Calculated properties

Within HISS, a Vac_Te× center in tetragonal Ag2Pd5Te (I4mm) (32 atoms per supercell) is found to have a DOS within ~0.4 eV of EF of 0.311 states/eV per atom.
A H_i× center in rhombohedral Ge7Si2Sn5 (R3m) (42 atoms per supercell) was studied in HSE06, where its DOS within ~0.4 eV of EF equals 0.100 states/eV per atom.
A neutral O vacancy (5-fold site) in Mg6AlO8 (Fm-3m) (60-atom cell) was studied in MS-B86bl, where its DOS within ~0.4 eV of EF equals 0.476 states/eV per atom.
Within r2SCAN+SOC, tetragonal Ni9SbTi2 (P4/mmm) is found to have a DOS within ~0.4 eV of EF of 0.471 states/eV per atom.
Within HSE06, a neutral Se-on-Hg antisite in HgCr2Se4 (Fd-3m) (28-atom cell) is found to have a DOS within ~0.4 eV of EF of 0.012 states/eV per atom, a net spin magnetization integrated over the cell of 24 μ_B and a maximum local spin moment of 3.170 μ_B.
Within HSE06, MgAgAs-type ErPdSb is found to have a DOS within ~0.4 eV of EF of 0.032 states/eV per atom, an electron spin polarization in an energy window around EF of 12.04 % and a maximum local spin moment of 3.019 μ_B.
Within r2SCAN, a Vac_Se× center (site 3 of 3) in monoclinic ordered NbWS2.5Se1.5 (Cm) (24 atoms per supercell) is found to have a DOS within ~0.4 eV of EF of 0.429 states/eV per atom.
Within r2SCAN, Zr6RuTe2 (P31m) is found to have a DOS within ~0.4 eV of EF of 0.737 states/eV per atom.
A Sr_Ca center in tetragonal Au2CaMg2 (I4/mmm) (1 in every 5 substituted) was studied in HSE06, where its DOS within ~0.4 eV of EF equals 0.374 states/eV per atom.
A neutral Se vacancy (site 1 of 3) in Hf3ZrSe3Te5 (P3m1) (48-atom cell) was studied in rVV10, where its DOS within ~0.4 eV of EF equals 0.327 states/eV per atom.
A Sn_Pt center in L12-ordered CoPt3 (1 in every 24 substituted) was studied in r2SCAN, where its DOS within ~0.4 eV of EF equals 0.731 states/eV per atom, its electron spin polarization in an energy window around EF equals -21.31 % and its maximum local spin moment equals 2.289 μ_B.
Within BEEF-vdW, a Vac_Si× center in cubic Re7Si6U4 (Im-3m) (34 atoms per supercell) is found to have a DOS within ~0.4 eV of EF of 1.071 states/eV per atom.